Cs2MgSnSe4 (space group I-42m); PET-MAD-S 1.6 (machine-learned potential) (remark: without LO-TO splitting); highest zone-center phonon: 287 cm⁻¹
CsIF (space group I4/mmm); HSE06; formation energy: -1.88 eV per atom
nickel gallium phosphide NiGa₂P₃ (space group Cm); PET-OMat-S (machine-learned potential); formation energy: -0.23 eV per atom
SrZrTeO6 (space group P312), at 3 GPa; HSE06; calculated band gap: 4.71 eV